Compound & Space group & System & Method & Remark & Result \\
\hline
alpha-Al2O3 & R-3c & Ca on Al's site next to Hf on Al's site, in its lowest form at each charge & DFT-HSE06 & not checked against measurements & Ω$_{rel}$ at q = 0 22.2 Å^3; strain derivative of the formation energy in charge state 0 under tensile biaxial strain in the (001) plane -671 meV/%; strain derivative of the defect formation energy under uniaxial tension along [100], charge state 0 -235 meV/% \\
zinc-blende GaAs & F-43m & Mg on Ga's site next to O on As's site, in its lowest form at each charge & DFT-r2SCAN & - & Ω$_{rel}$ at q = 0 -10.5 Å^3; biaxial strain coefficient of the defect formation energy ((001) plane, tensile positive), lowest value over all orientations, charge state 0 41 meV/%; biaxial strain coefficient of the defect formation energy ((001) plane, tensile positive), highest value over all orientations, charge state 0 82 meV/%; strain derivative of the defect formation energy for uniaxial stress along [110] (tensile strain positive), charge state 0, minimum over defect orientations -7 meV/%; rate of change of the formation energy with uniaxial-stress tensile strain along [110], q = 0, highest value over orientations 73 meV/% \\
diamond (C) & - & Ge at a substitutional site adjacent to a C self-interstitial (Ge$_{C}$–C$_{i}$), global-minimum configuration found for each charge state & DFT-r2SCAN & the spin is unsure & Ω$_{rel}$ at q = 0 21.6 Å^3; biaxial strain coefficient of the defect formation energy ((001) plane, tensile positive), lowest value over all orientations, charge state 0 -1277 meV/%; biaxial strain coefficient of the defect formation energy ((001) plane, tensile positive), highest value over all orientations, charge state 0 -707 meV/%; strain derivative of the defect formation energy for uniaxial stress along [110] (tensile strain positive), charge state 0, minimum over defect orientations -677 meV/%; rate of change of the formation energy with uniaxial-stress tensile strain along [110], q = 0, highest value over orientations -327 meV/% \\
monoclinic HfO2 & P21/c & S on O's site next to S on O's site, in its lowest form at each charge & DFT-r2SCAN & not checked against measurements & relaxation volume (charge state +2, electron reservoir at the VBM) 7.2 Å^3; Ω$_{rel}$ for q = +2 with E$_F$ at the conduction-band minimum 8.9 Å^3; ∂E^f/∂ε$_{biax}$, (001) plane, tensile ε > 0, q = +2, E$_F$ = VBM -394 meV/%; rate of change of formation energy with axial tensile strain, stress applied along [100] only, charge +2, electron chemical potential at the valence band maximum -1 meV/% \\
diamond cubic Si & - & In at a substitutional site adjacent to Se at a substitutional site (In$_{Si}$–Se$_{Si}$), global-minimum configuration found for each charge state & DFT-HSE06 & - & Ω$_{rel}$ at q = 0 15.3 Å^3; strain derivative of the formation energy in charge state 0 under tensile biaxial strain in the (001) plane -117 meV/%; strain derivative of the defect formation energy for uniaxial stress along [110] (tensile strain positive), charge state 0, minimum over defect orientations -75 meV/%; rate of change of the formation energy with uniaxial-stress tensile strain along [110], q = 0, highest value over orientations -35 meV/% \\
zinc-blende GaP & - & Ga-site Si adjacent to P-site Te (Si$_{Ga}$–Te$_{P}$), global-minimum configuration found for each charge state & DD-r²SCAN & not checked against measurements & Ω$_{rel}$ at q = 0 12.7 Å^3; strain derivative of the formation energy in charge state 0 under tensile biaxial strain in the (001) plane -83 meV/%; strain derivative of the defect formation energy for uniaxial stress along [110] (tensile strain positive), charge state 0, minimum over defect orientations -55 meV/%; rate of change of the formation energy with uniaxial-stress tensile strain along [110], q = 0, highest value over orientations -26 meV/% \\
alpha-quartz SiO$_2$ & - & Si-site B adjacent to O-site S (B$_{Si}$–S$_{O}$), global-minimum configuration found for each charge state & DD-r²SCAN & not checked against measurements & relaxation volume (charge state -1, electron reservoir at the VBM) 7.4 Å^3; Ω$_{rel}$ for q = -1 with E$_F$ at the conduction-band minimum -13.2 Å^3; ∂E^f/∂ε$_{biax}$, (001) plane, tensile ε > 0, q = -1, E$_F$ = VBM -43 meV/%; strain derivative of the defect formation energy for uniaxial stress along [100] (tensile strain positive), charge state -1, E$_F$ at the VBM, minimum over defect orientations -40 meV/%; upper limit over orientations of the formation energy vs. tensile strain slope, uniaxial stress along [100], charge -1, Fermi energy at the valence band edge 12 meV/% \\
4H-SiC & P6$_3$mc & Si-site Mg adjacent to the F interstitial (Mg$_{Si}$–F$_{i}$), global-minimum configuration found for each charge state & DFT-HSE06 & the spin is unsure; not checked against measurements & relaxation volume (charge state +1, electron reservoir at the VBM) 15.1 Å^3; Ω$_{rel}$ for q = +1 with E$_F$ at the conduction-band minimum 15.5 Å^3; ∂E^f/∂ε$_{biax}$, (001) plane, tensile ε > 0, q = +1, E$_F$ = VBM -331 meV/%; strain derivative of the defect formation energy for uniaxial stress along [100] (tensile strain positive), charge state +1, E$_F$ at the VBM, minimum over defect orientations -134 meV/%; upper limit over orientations of the formation energy vs. tensile strain slope, uniaxial stress along [100], charge +1, Fermi energy at the valence band edge -129 meV/% \\
monoclinic ZrO$_2$ & P2$_1$/c & O-site C adjacent to O-site Cl (C$_{O}$–Cl$_{O}$), global-minimum configuration found for each charge state & DD-r²SCAN & not checked against measurements & relaxation volume (charge state -1, electron reservoir at the VBM) 25.3 Å^3; Ω$_{rel}$ for q = -1 with E$_F$ at the conduction-band minimum 25.0 Å^3; ∂E^f/∂ε$_{biax}$, (001) plane, tensile ε > 0, q = -1, E$_F$ = VBM -153 meV/%; rate of change of formation energy with axial tensile strain, stress applied along [100] only, charge -1, electron chemical potential at the valence band maximum -244 meV/% \\
cubic Y$_2$O$_3$ & - & Y-site Ca adjacent to Y-site Ge (Ca$_{Y}$–Ge$_{Y}$), global-minimum configuration found for each charge state & DFT-r2SCAN & not checked against measurements & Ω$_{rel}$ at q = 0 -7.8 Å^3; biaxial strain coefficient of the defect formation energy ((001) plane, tensile positive), lowest value over all orientations, charge state 0 23 meV/%; biaxial strain coefficient of the defect formation energy ((001) plane, tensile positive), highest value over all orientations, charge state 0 103 meV/%; strain derivative of the defect formation energy for uniaxial stress along [110] (tensile strain positive), charge state 0, minimum over defect orientations -11 meV/%; rate of change of the formation energy with uniaxial-stress tensile strain along [110], q = 0, highest value over orientations 42 meV/% \\
anatase TiO2 & I41/amd & interstitial Pd, in the lowest form on its migration path & DFT-HSE06 & not checked against measurements & relaxation volume (charge state +2, electron reservoir at the VBM) 9.6 Å^3; Ω$_{rel}$ for q = +2 with E$_F$ at the conduction-band minimum 9.2 Å^3 \\
cubic MgO & Fm$\bar{3}$m & Mg-site Al adjacent to a Mg vacancy (Al$_{Mg}$–V$_{Mg}$), global-minimum configuration found for each charge state & HSEsol & not checked against measurements & relaxation volume (charge state +1, electron reservoir at the VBM) -2.2 Å^3; Ω$_{rel}$ for q = +1 with E$_F$ at the conduction-band minimum 7.9 Å^3 \\
tetragonal GeO$_2$ & - & Ge-site As adjacent to O-site N (As$_{Ge}$–N$_{O}$), global-minimum configuration found for each charge state & DFT-r2SCAN & not checked against measurements & Ω$_{rel}$ at q = 0 0.9 Å^3; strain derivative of the formation energy in charge state 0 under tensile biaxial strain in the (001) plane -26 meV/%; strain derivative of the defect formation energy under uniaxial tension along [100], charge state 0 -7 meV/% \\
wurtzite GaN & P63mc & As on N's site next to Ca on Ga's site, in its lowest form at each charge & DFT-HSE06 & not checked against measurements & relaxation volume (charge state +2, electron reservoir at the VBM) 25.4 Å^3; Ω$_{rel}$ for q = +2 with E$_F$ at the conduction-band minimum 37.6 Å^3; ∂E^f/∂ε$_{biax}$, (001) plane, tensile ε > 0, q = +2, E$_F$ = VBM -457 meV/%; strain derivative of the defect formation energy for uniaxial stress along [100] (tensile strain positive), charge state +2, E$_F$ at the VBM, minimum over defect orientations -229 meV/%; upper limit over orientations of the formation energy vs. tensile strain slope, uniaxial stress along [100], charge +2, Fermi energy at the valence band edge -41 meV/% \\
ordered Hf$_{0.5}$Zr$_{0.5}$O$_2$ & Pc & O-site C adjacent to Hf-site Sr (C$_{O}$–Sr$_{Hf}$), alloy with ordered site occupancies, energetically preferred defect structure taken separately for each charge & DFT-r2SCAN & not checked against measurements & Ω$_{rel}$ at q = 0 18.4 Å^3; strain derivative of the formation energy in charge state 0 under tensile biaxial strain in the (001) plane -378 meV/%; strain derivative of the defect formation energy under uniaxial tension along [100], charge state 0 -31 meV/% \\
beta-Ga$_2$O$_3$ & C2/m & Ga-site Sn adjacent to Ga-site Zn (Sn$_{Ga}$–Zn$_{Ga}$), global-minimum configuration found for each charge state & DD-r²SCAN & not checked against measurements & relaxation volume (charge state +1, electron reservoir at the VBM) 9.7 Å^3; Ω$_{rel}$ for q = +1 with E$_F$ at the conduction-band minimum 16.9 Å^3 \\